With HSE06 on r2SCAN+rVV10 geometries, we obtain for a free-standing (100) film of 8 cation layers cut from tetragonal (P42/nmc) Hf0.5Zr0.5O2 (indexed on a 3.6 × 3.6 × 5.2 Å cell, Hf and Zr in alternate planes, with 3 × (O replaced by NH) on each face per 37 Å² cell) (remark: not checked against measurements; it may have no barrier to the lower form; sensitive to the arrangement of H; only metastable; the k-mesh can miss a band edge) an ionisation potential averaged over the two faces of 5.26 eV, a χ (mean of both faces) of 0.86 eV and a theoretical bandgap energy (counting any surface states) of 4.40 eV.
Calculations on a nonpolar o-phase (Pbcn) HfO2 (101) film with 5 layers of metal ions and vacuum on both sides (indexed on a 4.9 × 5.7 × 5.2 Å cell, bare) with r2SCAN+rVV10 (remark: the same calculation in HSE06 missed its lab check; the k-mesh can miss a band edge) yield a bulk-referenced ionization potential (average of the two surfaces) of 6.74 eV.
Calculations on an unsupported (111) nanosheet comprising 5 cationic layers of orthorhombic Pca21-ZrO2 (polar axis c, with 1 × (O replaced by 2 F) on each face per 46 Å² cell) with one-shot HSE06 on r2SCAN+rVV10 orbitals and geometries (remark: not checked against measurements; it may have no barrier to the lower form; only metastable; the k-mesh can miss a band edge) yield a surface ionization energy at the positive end of the polarization of 7.63 eV, an ionization energy of the negative polar surface of 8.89 eV, an EA (positive polar face) of 2.92 eV, a P− surface electron affinity of 4.18 eV and a theoretical bandgap energy (counting any surface states) of 4.71 eV.